AlAs2Ga2P (Imm2, No. 44) was studied in optB88-vdW (remark: doubtful: it includes the strain energy of another functional's geometry), where its formation energy from the elements equals -0.46 eV per atom. Within DFT-r2SCAN, CuAsTe (Pmn21) is found to have a formation energy from the elements of 0.05 eV per atom. Within r²SCAN+D3(BJ), KLiSe2Zn (I-4m2, No. 119) (remark: doubtful: it includes the strain energy of another functional's geometry) is found to have a formation energy from the elements of -1.25 eV per atom. Cs2H6KRu (Fm-3m, No. 225) was studied in DFT-r2SCAN (remark: doubtful: the run may have ended in a false, metastable or unconverged electronic or spin state), where its formation energy from the elements equals -0.20 eV per atom. O11Ta2W2 (R-3m, No. 166) was studied in rVV10, where its formation energy from the elements equals -2.63 eV per atom. Within DFT (LDA), As2PbTe4 (R-3m, No. 166) is found to have a formation energy from the elements of -0.09 eV per atom. KNa2CuO2 (I4/mmm) was studied in DFT-r2SCAN, where its formation energy from the elements equals -1.23 eV per atom. Within DFT-PBEsol, LaO3Sc (C2/c, No. 15) is found to have a formation energy from the elements of -3.59 eV per atom. Within r²SCAN+D3(BJ), Ga2S3Se2 (C2/m, No. 12) is found to have a formation energy from the elements of -0.50 eV per atom. Within rev-vdW-DF2, Au4H4S3Se (Cm, No. 8) (remark: doubtful: it includes the strain energy of another functional's geometry) is found to have a formation energy from the elements of -0.08 eV per atom. Within BLYP, CoNi2Sc3 (P4/mmm, No. 123) is found to have a formation energy from the elements of -0.55 eV per atom. Within RPA@r²SCAN, HfS2 (R-3m, No. 166) is found to have a formation energy from the elements of -1.83 eV per atom.